First-principles data

At the evGW0@r2SCAN level, ZrTeSe4 [C2/m] (+3% biaxial strain in the (100) plane, other dimensions held) shows a calculated E_g^dir of 1.038 eV.
According to GW (G0W0@r2SCAN), Ba4BiTe2I [I4/mmm] has a calculated E_g^dir of 1.484 eV.
At the LDA level, C5H10N2O2 [C2/c] shows a calculated E_g^dir of 5.091 eV.
According to PBE0, RbMg2Zn2As3 [P-4m2] has a calculated E_g^dir of 2.381 eV.
At the HSE06+D3(BJ) level, CN6O [Pnma] (at 3 GPa) shows a calculated E_g^dir of 4.637 eV and a median photon energy of the optical transitions of 7.745 eV.
At the SCAN0 level, Ba3In2O6 [I4/mmm] (-0.8% biaxial strain in the (001) plane) shows a calculated E_g^dir of 3.828 eV and a median photon energy of the optical transitions of 10.50 eV.
At the Hartree-Fock+SOC level, Cs2CaZn2S4 [C2/m] shows a calculated E_g^dir of 9.378 eV.
At the PBEsol level, Mg4Zn3O7 [R3m] (-4.5% biaxial strain in the (11-20) plane, other dimensions held) shows a calculated E_g^dir of 2.776 eV.